Computed values

According to PBEsol, Y/V co-substituted anatase TiO₂ with 1 Y and 1 V on the Ti sublattice per 16 f.u. (lowest arrangement found, stress-free, space group P1, the ideal anatase cell's axes a ≤ b) (remark: the same calculation in r2SCAN+rVV10 missed its lab check; the cell is polar, so this may be a frozen ferroelectric's response) has a soft-mode frequency along a of 247 cm-1, a soft-mode frequency along b of 239 cm-1, a soft-mode frequency along c of 303 cm-1, a soft-mode share of the ionic permittivity along a of 0.22, a soft-mode share of the ionic permittivity along b of 0.42 and a soft-mode share of the ionic permittivity along c of 0.16.
At the r2SCAN+rVV10 level, perovskite SrZrO3 with 1 Ga for Zr and 1 interstitial H in 8 formula units (lowest arrangement found, stress-free, space group P1, pseudocubic axes a ≤ b ≤ c) (remark: this method missed its lab check; the cell is polar, so this may be a frozen ferroelectric's response) shows a soft-mode frequency along a of 236 cm-1, a soft-mode frequency along b of 202 cm-1, a soft-mode frequency along c of 209 cm-1, a soft-mode share of the ionic permittivity along a of 0.15, a soft-mode share of the ionic permittivity along b of 0.08 and a soft-mode share of the ionic permittivity along c of 0.14.
According to PBEsol, anatase-phase TiO₂ in which 2 Y and 1 W replace Ti atoms in a cell of 16 formula units (lowest arrangement found, stress-free, space group P1, the ideal anatase cell's axes a ≤ b) (remark: the same calculation in r2SCAN+rVV10 missed its lab check; the cell is polar, so this may be a frozen ferroelectric's response) has a soft-mode frequency along a of 237 cm-1, a soft-mode frequency along b of 237 cm-1, a soft-mode frequency along c of 294 cm-1, a soft-mode share of the ionic permittivity along a of 0.11, a soft-mode share of the ionic permittivity along b of 0.30 and a soft-mode share of the ionic permittivity along c of 0.11.
At the r2SCAN+rVV10 level, rock-salt MgO with 2 Ga on Mg sites and 1 Mg vacancy in a 16-formula-unit supercell (lowest arrangement found, stress-free, space group I4/mmm, pseudocubic axes a ≤ b ≤ c) (remark: this method missed its lab check) shows a soft-mode frequency along a of 370 cm-1, a soft-mode frequency along b of 370 cm-1, a soft-mode frequency along c of 164 cm-1, a soft-mode share of the ionic permittivity along a of 0.18, a soft-mode share of the ionic permittivity along b of 0.18 and a soft-mode share of the ionic permittivity along c of 0.33.
At the r2SCAN+rVV10 level, (Nd, F) co-doped anatase TiO₂ (1 Nd_Ti + 1 F_O in 16 f.u.) (lowest arrangement found, stress-free, space group P1, the ideal anatase cell's axes a ≤ b) (remark: this method missed its lab check; the cell is polar, so this may be a frozen ferroelectric's response) shows a soft-mode frequency along a of 255 cm-1, a soft-mode frequency along b of 241 cm-1, a soft-mode frequency along c of 315 cm-1, a soft-mode share of the ionic permittivity along a of 0.53, a soft-mode share of the ionic permittivity along b of 0.31 and a soft-mode share of the ionic permittivity along c of 0.15.
According to r2SCAN+rVV10, perovskite LaLuO3 ((110) film at 0% biaxial strain, space group P-1, pseudocubic axes a ≤ b) (remark: this method missed its lab check; r2SCAN+rVV10 missed a lab check of how strain shifts anatase's soft mode) has a soft-mode frequency along a of 128 cm-1, a soft-mode frequency along b of 90 cm-1, a soft-mode frequency along c of 128 cm-1, a soft-mode share of the ionic permittivity along a of 0.20, a soft-mode share of the ionic permittivity along b of 0.41 and a soft-mode share of the ionic permittivity along c of 0.19.
At the PBEsol level, defective anatase TiO₂ (12 f.u. cell, 4 Ti → P, 1 Ti vacancy) (lowest arrangement found, stress-free, space group P1, the ideal anatase cell's axes a ≤ b) (remark: the same calculation in r2SCAN+rVV10 missed its lab check; the anatase cell is partly reconstructed) shows a soft-mode frequency along a of 308 cm-1, a soft-mode frequency along b of 299 cm-1, a soft-mode frequency along c of 337 cm-1, a soft-mode share of the ionic permittivity along a of 0.09, a soft-mode share of the ionic permittivity along b of 0.09 and a soft-mode share of the ionic permittivity along c of 0.10.
According to LDA, Nb/N co-doped BaTiO₃ perovskite (1 Nb replacing Ti and 1 N replacing O per 8 f.u.) (lowest arrangement found, stress-free, space group Cm, pseudocubic axes a ≤ b ≤ c) (remark: the same calculation in r2SCAN+rVV10 missed its lab check; the cell is polar, so this may be a frozen ferroelectric's response) has a soft-mode frequency along a of 141 cm-1, a soft-mode frequency along b of 141 cm-1, a soft-mode frequency along c of 275 cm-1, a soft-mode share of the ionic permittivity along a of 0.24, a soft-mode share of the ionic permittivity along b of 0.24 and a soft-mode share of the ionic permittivity along c of 0.39.